Na4MnO2Te2 (space group P42/mmc)
functional: r²SCAN
maximum on-site magnetic moment: 3.82 μ_B
magnetic polarization J: 0.00 T
energy of the lowest non-ferromagnetic order relative to the ferromagnetic state: -120 meV per magnetic atom

Li2EuCu2Ge2 (space group R-3m)
functional: PBE
maximum on-site magnetic moment: 6.62 μ_B
magnetic polarization J: 0.61 T
modulus of the electron spin polarization P(E_F): 53 %
energy of the lowest non-ferromagnetic order relative to the ferromagnetic state: 5 meV per magnetic atom

CsCrCl3 (space group Pm-3m)
functional: r2SCAN+rVV10
maximum on-site magnetic moment: 3.55 μ_B
magnetic polarization J: 0.37 T
modulus of the electron spin polarization P(E_F): 100 %
energy of the lowest non-ferromagnetic order relative to the ferromagnetic state: 34.9 meV per magnetic atom
experiment: CsCrCl3 (phase not stated): ordered moment 3.2 μB (for Cr, neutron diffraction)

KFe2F6 (space group P4/mmm)
functional: r2SCAN+U
maximum on-site magnetic moment: 3.83 μ_B
magnetic polarization J: 0.00 T
modulus of the electron spin polarization P(E_F): 0.0 %
energy of the lowest non-ferromagnetic order relative to the ferromagnetic state: -46 meV per magnetic atom

GdZn3P3 (space group P63/mmc)
functional: r²SCAN
remark: the magnetic order is undecided
maximum on-site magnetic moment: 6.98 μ_B
magnetic polarization J: 0.00 T
energy of the lowest non-ferromagnetic order relative to the ferromagnetic state: -1 meV per magnetic atom

La3TlGe (space group P63/mmc)
functional: r²SCAN
maximum on-site magnetic moment: 0.06 μ_B
magnetic polarization J: 0.00 T
modulus of the electron spin polarization P(E_F): 0.0 %

VBrCl (space group P3m1)
functional: r2SCAN+rVV10
maximum on-site magnetic moment: 2.45 μ_B
magnetic polarization J: 0.00 T
energy of the lowest non-ferromagnetic order relative to the ferromagnetic state: -43 meV per magnetic atom

ZnCo4O5 (space group P-4m2)
functional: r2SCAN+U
maximum on-site magnetic moment: 2.45 μ_B
magnetic polarization J: 0.00 T
energy of the lowest non-ferromagnetic order relative to the ferromagnetic state: -81 meV per magnetic atom